Simulation summary

r²SCAN gives interstitial N in B-Ta2O5 [C2/c] (remark: this charge state isn't settled) a distance from the N atom to its nearest neighbour, O (charge +5) of 1.25 Å.